First-principles data

amorphous oxide of In and Zn in the atomic ratio 5:1, In atom (bonded to 6 O; 3.70 Å from the defect) at interstitial H (charge -1; as H on metal; nearest metals In at 1.8 Å, In at 2.1 Å, In at 2.8 Å, In at 3.1 Å and In at 3.2 Å) by LAK on r2SCAN geometries (remark: such values missed their lab check, which had only other elements; a learned potential made the glass; usually not the lowest form at this charge; the sign means little, as η is near 1) => C_Q(¹¹⁵In) 198 MHz